DFT results

## WO₃ in Cmcm
r2SCAN+rVV10 results
net magnetization: 0.00 μB per atom

## AgNaBr₂ in P4/mmm
DFT-r2SCAN results
ρ: 4.83 g cm⁻³
ΔE vs. competing phases: 3 meV atom⁻¹
cohesive energy per atom: 2.78 eV per atom

## Zn₉Sm in P6/mmm
r2SCAN+rVV10 results
formation enthalpy: -0.13 eV per atom

## MnMo₇ in Im3̄m
DFT-r2SCAN results
calculated band gap: 0.00 eV

## ZnCoGe2O6 in C2/c
r2SCAN+U results
cell volume per atom: 11.2 Å3/atom

## Mn₂Rb₃F₉ in Cm
r2SCAN+U+rVV10 results
remark: the magnetic order is undecided
net magnetization: 0.57 μB per atom

## NiHf2O5 in I4/m
DFT-PBE results
formation enthalpy: -2.64 eV per atom

## CaAu2 in Imma
DFT-PBE results
net magnetization: 0.00 μB per atom

## CoAsTe in Pmn2₁
r2SCAN+rVV10 results
net magnetization: 0.00 μB per atom

## Cs2InBi in Ibca
DFT-HSE06 results
calculated band gap: 0.55 eV

## K2TlReO6 in Fm-3m
DFT-HSE06 results
calculated band gap: 2.84 eV

## SrMn2Bi2 in I4/mmm
r2SCAN+rVV10 results
ρ: 7.36 g cm⁻³
ΔE vs. competing phases: 34 meV atom⁻¹
cohesive energy per atom: 3.24 eV per atom

## VCa₄O₅ in R3̄m, transition: Néel
r2SCAN+U fit to orders, mean field results
molecular-field Néel point (fit to ordered spin states): 710 K

## La₂O₃ in Pnma
DFT-PBEsol results
calculated minimum direct band gap: 2.65 eV
lab value: La2O3 (C-form, Ia-3): optical gap = 5.6 eV (film, onset of strong absorption, UV absorption edge)

## PbY in Pm3̄m
DFT-PBE results
ρ: 8.48 g cm⁻³
ΔE vs. competing phases: 134 meV atom⁻¹
cohesive energy per atom: 3.97 eV per atom
DOS(EF): 1.29 per eV per atom

## CoWO4·H2O in C2/m
r2SCAN+U results
formation enthalpy: -1.64 eV per atom